Simulation summary

With r²SCAN, we obtain for Al4SnGeTe2 (space group I-4, #82) (+2.4% uniaxial deformation along [110], cell otherwise fixed) a me* of 0.20 m0.

Calculations on SnZrMoSe6 (space group P3m1) with r2SCAN+rVV10 yield a volume per atom of 24.0 A^3/atom.

With GGA-PBEsol, we obtain for ordered Hg0.5Mg0.5Se (space group Cmc21, #36) (with the lattice vectors of CdMgSe2) a nearest-neighbor distance averaged over all atoms of 2.548 angstrom and a mean distance between the mercury site and the 5 closest atoms of 2.908 angstrom.

With MACE-MPA-0 (machine-learned potential), we obtain for In3NAs2 (space group P3m1) (at 4 GPa) a volume per atom of 23.3 A^3/atom.

Calculations on Co3Ni2AgIn2 (space group R3m) with GGA-PBEsol yield a net magnetic moment μ of 0.55 μ_B/atom.

With AM05, we obtain for KAg3ZrSe2S2 (space group Cmm2, #35) a calculated bandgap of 1.41 eV.

Calculations on KIrS2 (space group P-3m1, #164) with r²SCAN yield a formation energy from the elements of -0.89 eV atom⁻¹.

With TPSS, we obtain for Ce2N2Cl5 (space group Cmmm, #65) a calculated bandgap of 0.00 eV.

Calculations on Ca2GeS4 (space group P21/m, #11) (under uniaxial strain of -1.2% in the [001] direction) with revPBE0 yield a calculated minimum direct band gap of 4.164 eV.

With revTPSS, we obtain for Cs2PtCl4IBr (space group I4mm, #107) (remark: doubtful: it includes the strain energy of another functional's geometry) a formation energy from the elements of -1.21 eV atom⁻¹.

With GGA-PBEsol, we obtain for Pb2CdHgSe4 (space group I-42m, #121) a volume per atom of 33.4 A^3/atom.

Calculations on Pt7Cu (space group Fm-3m, #225) (external pressure of 10 GPa) with r²SCAN yield a N(E) within ~0.2 eV of EF of 1.097 states/eV per atom.